First-principles data

[transition-state theory on optB88-vdW//r2SCAN+rVV10 (no better than guessing on published processes)] Cu(111) (bare) against a-Si₃N₄ terminated by NH₂ at 4.3 per nm² and NH at 4.3 per nm², initial uptake of tetrakis(tert-butoxo)hafnium after the inhibitor 3-hexyne (100 Pa; a full layer wherever it stays), precursor pressure at the surface 10 Pa (remark: r2SCAN+rVV10 missed its lab check on sticking probabilities; first steps on ideal surfaces, not a film's selectivity; one patch of a glass that a learned potential made; the slab has a lower form; this approach missed its lab check on selectivity; uptake on Cu(111) is rough): base-10 logarithm of the uptake rate on Cu(111) relative to Si₃N₄ at 150 °C = -0.5